RbK2I3 (space group #71) | LDA | electron effective mass: 0.32 mₑ
Ta2W3 (space group R-3m), neutral W vacancy (next to 4 Ta and 4 W), 35-atom cell, Ta-rich | WC (remark: doubtful: it includes the strain energy of another functional's geometry) | energy of formation: 4.31 eV
Fe3SnGe (space group #166) | GGA-PBEsol | bulk modulus B_0: 131 GPa
orthorhombic CZGeS, Pt incorporated on the Cu sublattice, 1/8 substitution | HSE (remark: doubtful) | computed width of the largest electronic gap close to E_F: 1.039 eV [measured: undoped Cu2ZnGeS4 (orthorhombic, Pmn21): band gap 2.0 eV]
La4H3FCl8 (space group #44) | PBEsol+D3(BJ) (remark: doubtful: it includes the strain energy of another functional's geometry) | formation energy per atom: -2.34 eV atom⁻¹
SrN (space group C2/m), (001) surface, 19.9 Å film | r²SCAN | surface formation energy: 0.58 J/m2
La2Ru3Co (space group #166) | GGA-PBEsol | lattice parameter along the a axis: 5.297 angstrom | unit cell dimension c: 13.05 angstrom
Fe2CoB2 (space group P4/mbm), (101) surface, 5.0 Å film | PET-OMat-S (machine-learned potential) | surface formation energy: 2.82 J/m2
KPb2C2O6F (space group #194) | TASK | electron effective mass: 0.62 mₑ
Nb3HfV2GeSi2 (space group Amm2) | r²SCAN | ρ: 7.921 g/cm3 | mean nearest-neighbour distance: 2.573 angstrom | lattice parameter along the a axis: 3.511 angstrom | b lattice parameter: 11.78 angstrom | unit cell dimension c: 6.976 angstrom | mean bond length at the Hf site for 12-fold coordination: 2.897 angstrom
K2OsBr6 (space group C2/m), (001) surface, 17.8 Å film | GGA-PBEsol | density of states N(E) averaged over approximately E_F ± 0.2 eV: 0.559 states/eV per atom | electron spin polarization in an energy window around E_F: -98.70 % | maximum spin magnetic moment on a single atom: 1.276 μ_B
δ-AuSn (space group #194), Ni incorporated on the Au sublattice, 1/16 substitution | MS-PBEl (remark: doubtful) | density of states N(E) averaged over approximately E_F ± 0.4 eV: 0.315 states/eV per atom
InBiO4 (space group #13), N incorporated on the O sublattice (next to 2 Bi and 1 In), 1/16 substitution | r²SCAN | substitutional energy: 4.31 eV
Mg14YSn (space group Amm2), neutral Mg vacancy (site 4 of 7), 32-atom cell | optB88-vdW | density of states N(E) averaged over approximately E_F ± 0.4 eV: 0.460 states/eV per atom
AlN (space group F-43m), Zn substituting for Al, 1 in 27 | r²SCAN | lattice parameter along the a axis: 4.378 angstrom | average nearest-neighbor distance at the 4-coordinate dopant site: 2.003 angstrom | change in average atomic volume: 0.556 %
manganese(II) selenate (space group #62) | LDA (remark: not the ground state) | maximum spin magnetic moment on a single atom: 4.793 μ_B [measured: ordered moment 5 μB (CuSO4 type, for Mn, neutron diffraction)]
IrNi2 (space group #139), (001) surface plane, 5.1 Å slab | OFR2 | work function: 4.85 eV
Fe4Pt4Pd2Mn5Ni (space group P2/m) | r²SCAN (remark: not the ground state; doubtful: it relaxed to a cell whose proportions differ from the given one's by over 8%) | average volume per atom: 14.2 Å³/atom
monoclinic yttrium orthoniobate, Pb incorporated on the Y sublattice, 1/4 substitution | r²SCAN | substitutional energy: 8.49 eV
Ag4CuPd5 (space group Amm2) | r²SCAN | mean bond length at the Pd site for 12-fold coordination: 2.795 angstrom
Mo2Re2S5Te3 (space group #6), neutral Te vacancy (site 1 of 3), 48 atoms per supercell | r2SCAN+rVV10 (remark: doubtful: the cells may differ in a second way, such as a distortion that only some of them made, so their differences needn't come from the stated change) | density of states N(E) averaged over approximately E_F ± 0.4 eV: 0.349 states/eV per atom
LaAl2Si2 (space group #164), neutral N in an interstitial position, 45-atom cell, chemical potentials of the pure elements | GGA-PBEsol | energy of formation: -0.73 eV
HfPt3Se6Te2 (space group #156), neutral antisite Pt on the Te sublattice (site 1 of 2), 36 atoms per supercell | r2SCAN+D3(BJ) | mean outward NN displacement Δr around the defect: -0.095 angstrom | maximum displacement of a host atom from its unrelaxed position: 0.155 angstrom
Pb3Sn2HgTe6 (space group Pm), neutral Sn vacancy (site 1 of 2), 24-atom cell | r²SCAN | density of states N(E) averaged over approximately E_F ± 0.4 eV: 0.361 states/eV per atom